When Br_S point defect in suspended monolayer 2H-MoS2 is calculated with r²SCAN+rVV10 (remark: a further charge may be stable), the equilibrium charge state at midgap is 1 e.
When In on Sn's site beside a vacancy of S in free-standing monolayer 1T-SnS2 is calculated with dielectric-dependent range-separated hybrid r²SCAN, the equilibrium charge state at midgap is 1 e, the most positive stable charge state is 1 e and the most negative thermodynamically stable charge is -1 e.
When the F adatom on the S side of free-standing monolayer Janus 2H-MoSSe is calculated with rev-vdW-DF2, the equilibrium charge state at midgap is 0.00 e.
When Ti on W's site beside an adatom of H in free-standing monolayer 2H-WSe2 is calculated with rev-vdW-DF2, the equilibrium charge state at midgap is -1 e.
When an adatom of Al on free-standing pentagonal monolayer PdSe2 is calculated with HSE06, the equilibrium charge state at midgap is 0.00 e, the most positive stable charge state is 1 e and the most negative thermodynamically stable charge is -1 e.
We ran HSE06 on an adatom of Cl on free-standing pentagonal monolayer PdS2 and found that its equilibrium charge state at midgap is 0.00 e, its most positive stable charge state is 1 e and its most negative thermodynamically stable charge is -1 e.
When Se replacing one Sn atom in isolated 1L puckered SnSe is calculated with HSE06, the equilibrium charge state at midgap is -2 e, the most positive stable charge state is 0.00 e and the most negative thermodynamically stable charge is -2 e.
We ran dielectric-dependent range-separated hybrid r²SCAN on Hf_Zr defect in a free-standing 1T-ZrSe2 monolayer and found that its equilibrium charge state at midgap is 0.00 e and its only stable defect charge is 0.00 e.
We ran r²SCAN+rVV10 on cadmium atom replacing indium in a free-standing InSe monolayer and found that its equilibrium charge state at midgap is -1 e.
When substitutional Ti on the W site next to S vacancy in freestanding 2H-WS2 monolayer is calculated with dielectric-dependent range-separated hybrid r²SCAN, the equilibrium charge state at midgap is -1 e, the most positive stable charge state is 1 e and the most negative thermodynamically stable charge is -2 e.
We ran r²SCAN+rVV10 on Y_Hf defect in a free-standing 1T-HfS2 monolayer and found that its equilibrium charge state at midgap is -1 e.
We ran HSE06 on F on O's site in free-standing monolayer SnO and found that its equilibrium charge state at midgap is 1 e, its most positive stable charge state is 1 e and its most negative thermodynamically stable charge is -1 e.